DFT results

1. Sn2GeSiO8 (#5): MACE-MPA-0 (machine-learned potential) GH 18.41 GPa, VRH Young's modulus 40.69 GPa, VRH Poisson's ratio 0.105, longitudinal acoustic velocity (polycrystalline average) 3.430 km/s, speed of sound (shear waves, polycrystal) 2.278 km/s, Debye temperature from elastic constants 282.1 K
2. In6P2As3Sb (#8): DFT-PBE GH 24.84 GPa, VRH Young's modulus 63.72 GPa, maximum zone-centre phonon frequency ω_max of the modelled cell 288.6 cm^-1, VRH Poisson's ratio 0.283, calculated Vickers hardness (empirical relation) 3.750 GPa, longitudinal acoustic velocity (polycrystalline average) 3.995 km/s
3. Sn3GeS4Se4 (P3m1): PET-OMat-S+D3(BJ) (machine-learned potential) GH 19.15 GPa, VRH Young's modulus 48.81 GPa, second-order elastic constant C11 113.6 GPa, second-order elastic constant C12 39.77 GPa, second-order elastic constant C13 15.76 GPa, second-order elastic constant C33 30.59 GPa
4. Ga5As4Sb (R3m): DFT-PBE GH 30.75 GPa, VRH Young's modulus 78.03 GPa, second-order elastic constant C11 98.54 GPa, second-order elastic constant C12 43.70 GPa, second-order elastic constant C13 25.46 GPa, second-order elastic constant C33 120.1 GPa
5. InGa5P6 (#156): GFN1-xTB (tight binding) GH 36.86 GPa, VRH Young's modulus 94.34 GPa, second-order elastic constant C11 123.1 GPa, second-order elastic constant C12 49.17 GPa, second-order elastic constant C13 36.50 GPa, second-order elastic constant C33 152.0 GPa
6. L12 Pd3Au: PET-MAD-S 1.6 (machine-learned potential) GH 38.07 GPa, VRH Young's modulus 105.7 GPa, alloy formation energy referenced to the Fm-3m phases of palladium and gold -36.11 meV per atom, VRH Poisson's ratio 0.388, longitudinal acoustic velocity (polycrystalline average) 3.892 km/s, speed of sound (shear waves, polycrystal) 1.667 km/s
7. ZnCdGeSiO6 (R3): DFT-PBEsol GH 58.22 GPa, VRH Young's modulus 156.6 GPa, second-order elastic constant C11 356.1 GPa, second-order elastic constant C12 153.9 GPa, second-order elastic constant C13 86.95 GPa, second-order elastic constant C33 218.1 GPa
8. FePtPdNi (#47): PET-OMat-S (machine-learned potential) GH 84.32 GPa, VRH Young's modulus 211.0 GPa, VRH Poisson's ratio 0.251
9. Si3Ge2Sn (#156): DFT-PBE GH 43.68 GPa, VRH Young's modulus 107.2 GPa, second-order elastic constant C11 125.0 GPa, second-order elastic constant C12 37.28 GPa, second-order elastic constant C13 29.92 GPa, second-order elastic constant C33 145.3 GPa
10. Ga3PAsSb (#8): PET-OMAD-S (machine-learned potential) GH 37.63 GPa, VRH Young's modulus 93.74 GPa
11. AlIn4GaN6 (Cm): PET-MAD-S 1.6 (machine-learned potential) GH 73.61 GPa, VRH Young's modulus 191.1 GPa, maximum zone-centre phonon frequency ω_max of the modelled cell 674.2 cm^-1, energy of mixing ΔE_mix (reference states: Al5GaN6 and In5GaN6, both in space group P31m) 3.225 meV per atom, VRH Poisson's ratio 0.298, calculated Vickers hardness (empirical relation) 11.12 GPa
12. ordered Hf0.6Zr0.4N (#12): SevenNet-0 (machine-learned potential) GH 96.07 GPa, VRH Young's modulus 257.9 GPa, VRH Poisson's ratio 0.342, longitudinal acoustic velocity (polycrystalline average) 6.046 km/s, speed of sound (shear waves, polycrystal) 2.961 km/s, Debye temperature from elastic constants 433.2 K
13. SnF2 (#225): DFT-PBEsol GH 22.31 GPa, VRH Young's modulus 61.21 GPa, second-order elastic constant C11 115.3 GPa, second-order elastic constant C12 61.89 GPa, second-order elastic constant C44 19.77 GPa, maximum zone-centre phonon frequency ω_max of the modelled cell 318.5 cm^-1; vs observed: SnF2 (monoclinic, C2/c): shear modulus 12.06 GPa (single crystal, 293 K, Hill average of single-crystal constants, ultrasonic pulse)
14. Ti5Co (R-3m): PET-OMat-S (machine-learned potential) GH 55.73 GPa, VRH Young's modulus 144.7 GPa, maximum zone-centre phonon frequency ω_max of the modelled cell 364.8 cm^-1, VRH Poisson's ratio 0.298, longitudinal acoustic velocity (polycrystalline average) 6.144 km/s, speed of sound (shear waves, polycrystal) 3.293 km/s
15. RuCoGeSi (#4): MACE-MPA-0 (machine-learned potential) GH 102.7 GPa, VRH Young's modulus 260.7 GPa
16. TiMoCu2 (#31): MACE-MPA-0 (machine-learned potential) GH 32.83 GPa, VRH Young's modulus 91.93 GPa
17. LuScSiGeO7 (#1): MACE-MPA-0 (machine-learned potential) GH 59.65 GPa, VRH Young's modulus 157.4 GPa, maximum zone-centre phonon frequency ω_max of the modelled cell 980.1 cm^-1, energy of mixing ΔE_mix (reference states: LuScSi2O7 and LuScGe2O7, both in space group C2) 4.659 meV per atom
18. rocksalt NaBr: PET-MAD-S 1.6 (machine-learned potential) GH 13.64 GPa, VRH Young's modulus 34.02 GPa, second-order elastic constant C11 47.62 GPa, second-order elastic constant C12 9.82 GPa, second-order elastic constant C44 10.94 GPa, VRH Poisson's ratio 0.247; vs observed: shear modulus 11.6 GPa, Young's modulus 28 GPa (cubic, 293 K, polycrystalline average calculated from single-crystal elastic data), C11 40.2 GPa (single crystal, 298 K), C12 9.86 GPa (NaCl type, single crystal, 4.2 K), C44 9.9 GPa (NaCl type, single crystal, 298 K), Poisson's ratio 0.25 (polycrystal, 298 K)
19. Ta2WMo2 (#69): PET-OMAD-S (machine-learned potential) GH 72.43 GPa, VRH Young's modulus 196.5 GPa, VRH Poisson's ratio 0.357, longitudinal acoustic velocity (polycrystalline average) 4.648 km/s, speed of sound (shear waves, polycrystal) 2.193 km/s, Debye temperature from elastic constants 290.0 K
20. Cs3RbAu7Sn2 (#160): PET-OMat-S (machine-learned potential) GH 11.01 GPa, VRH Young's modulus 29.64 GPa, maximum zone-centre phonon frequency ω_max of the modelled cell 163.7 cm^-1, energy of mixing ΔE_mix (reference states: Cs4Au7Sn2 and Rb4Au7Sn2, both in space group R-3m) 1.318 meV per atom, VRH Poisson's ratio 0.346, longitudinal acoustic velocity (polycrystalline average) 2.388 km/s
21. Pb4SnSe5 (#139): PET-OMat-S (machine-learned potential) GH 22.41 GPa, VRH Young's modulus 57.25 GPa, second-order elastic constant C11 71.67 GPa, second-order elastic constant C12 46.21 GPa, second-order elastic constant C13 10.54 GPa, second-order elastic constant C33 107.7 GPa
22. CdO (F-43m): MACE-MPA-0 (machine-learned potential) GH 17.80 GPa, VRH Young's modulus 50.08 GPa, second-order elastic constant C11 100.0 GPa, second-order elastic constant C12 83.83 GPa, second-order elastic constant C44 29.96 GPa, VRH Poisson's ratio 0.406
23. ordered Si0.375Ge0.625 (#215): DFT-r2SCAN GH 61.60 GPa, VRH Young's modulus 147.7 GPa, VRH Poisson's ratio 0.199, calculated Vickers hardness (empirical relation) 9.301 GPa, longitudinal acoustic velocity (polycrystalline average) 6.183 km/s, speed of sound (shear waves, polycrystal) 3.790 km/s
24. Mg4ZnCd3Te8 (#160): PET-OMat-S (machine-learned potential) GH 12.80 GPa, VRH Young's modulus 34.21 GPa, second-order elastic constant C11 55.55 GPa, second-order elastic constant C12 26.33 GPa, second-order elastic constant C13 22.65 GPa, second-order elastic constant C33 58.53 GPa
25. W14TaMo (#121): PET-OMat-S (machine-learned potential) GH 124.6 GPa, VRH Young's modulus 324.8 GPa, maximum zone-centre phonon frequency ω_max of the modelled cell 262.6 cm^-1, energy of mixing ΔE_mix (reference states: W7Mo and W7Ta, both in space group P-4m2) -1.575 meV per atom, VRH Poisson's ratio 0.304
26. MnVSi2 (#4): PET-OMat-S (machine-learned potential) GH 101.0 GPa, VRH Young's modulus 252.1 GPa
27. Al8C4SO3 (R3m): MACE-MPA-0 (machine-learned potential) (remark: doubtful: it relaxed to a cell whose proportions differ from the given one's by over 8%) GH 37.15 GPa, VRH Young's modulus 94.28 GPa, second-order elastic constant C11 264.9 GPa, second-order elastic constant C12 131.3 GPa, second-order elastic constant C13 22.88 GPa, second-order elastic constant C33 34.69 GPa
28. Ru3PtO8 (#65): DFT-PBEsol GH 98.44 GPa, VRH Young's modulus 264.2 GPa, VRH Poisson's ratio 0.342
29. ordered Mg0.75Zn0.25F2 (#12): DFT-PBEsol GH 46.29 GPa, VRH Young's modulus 120.8 GPa
30. Ni4FePt3 (I4/mmm): MACE-MPA-0 (machine-learned potential) GH 89.37 GPa, VRH Young's modulus 236.6 GPa, maximum zone-centre phonon frequency ω_max of the modelled cell 247.8 cm^-1, energy of mixing ΔE_mix (reference states: NiFe and NiPt, both in space group P4/mmm) -30.73 meV per atom, VRH Poisson's ratio 0.324, longitudinal acoustic velocity (polycrystalline average) 4.968 km/s
31. NaTh3 (Pm-3m): DFT-PBEsol GH 22.22 GPa, VRH Young's modulus 57.85 GPa, alloy formation energy referenced to the Fm-3m phases of thorium and sodium 429.3 meV per atom, VRH Poisson's ratio 0.302, longitudinal acoustic velocity (polycrystalline average) 2.821 km/s, speed of sound (shear waves, polycrystal) 1.503 km/s
32. InGaAl2Sb4 (#6): DFT (LDA) GH 29.35 GPa, VRH Young's modulus 74.48 GPa, VRH Poisson's ratio 0.269, calculated Vickers hardness (empirical relation) 4.432 GPa, longitudinal acoustic velocity (polycrystalline average) 4.263 km/s, speed of sound (shear waves, polycrystal) 2.398 km/s